First-principles data

* MgCdO2 (R-3m): r2SCAN main Raman peak position 517 cm-1, percentage share of the strongest Raman line in the spectrum's area 71, Raman scattering efficiency S of the strongest mode 280 ×10⁻⁹ per cm per sr, total Raman scattering efficiency S 400 ×10⁻⁹ per cm per sr, Tr(ε∞)/3 4.18
* trigonal Mg2CaSb2 (P-3m1, No. 164): r2SCAN+rVV10 (remark: without LO-TO splitting) maximum zone-center phonon frequency (no LO-TO splitting) 252 cm-1
* Sr2Ru2O7 (Fd-3m): r2SCAN (remark: has imaginary modes; without LO-TO splitting) maximum zone-center phonon frequency (no LO-TO splitting) 694 cm-1
* tetragonal AlIn2As3 (I-4m2, No. 119): r2SCAN powder SHG coefficient 69.9 pm/V, maximum SHG coefficient d for parallel pump and harmonic polarizations 95.6 pm/V, Miller's ratio 0.080 pm/V